Simulation summary

Crystal; Space group; Case; Functional; Magnetic moment on the W atom [μB]
Ir; Fm-3m; solute W on the (111) surface, unreconstructed, with the B step (close-packed, with a triangular microfacet), on the vicinal (332) surface with terraces 12.5 Å wide, one W per 8.1 Å of step, with W as an adatom on the terrace, in an hcp hollow; r2SCAN+rVV10 on rescaled PBEsol geometries; 0.0